When CdMn4S5 [R-3m] is calculated with PBEsol, the average volume per atom is 16.1 Å³/atom. We ran PET-OMat-S (machine-learned potential) on Ce2HfO6 [Immm] (+2% uniaxial strain along [100]) and found that its average volume per atom is 12.7 Å³/atom. When TaMoCo3Ni3 [Pm] (-2.25% (001) biaxial strain) is calculated with PBE, the strain energy per atom is 17.81 meV/atom and the avg. in-plane stress (+ = tension) is -10.86 GPa. When a nanosheet of GeSb2S4 is calculated with HSE06@PBE (remark: doubtful: differences from other cells or methods may come from unequal k-meshes, smearings or other settings), the electron affinity χ is 5.55 eV. We ran PBE+D3 on In2GaP2As [Imm2] (+0.75% biaxial strain in the (001) plane) and found that its computed lowest direct bandgap is 0.190 eV. When ZrNi3GeSi3 [Pm] is calculated with MACE-MPA-0 (machine-learned potential), the formation enthalpy is -0.43 eV atom⁻¹. When MoTiSe4 [P-6m2] is calculated with r2SCAN, the electronic density of states near the Fermi level (within about 0.2 eV) is 0.169 states/eV per atom. We ran PBEsol on ordered HgS0.5Te0.25Se0.25 [P-4m2] and found that its density is 7.805 g/cm³, its ⟨d_NN⟩ is 2.613 angstrom, its unit cell dimension a is 4.330 angstrom, its lattice parameter c is 24.35 angstrom and its average distance from the Hg site to its 4 nearest neighbors is 2.649 angstrom.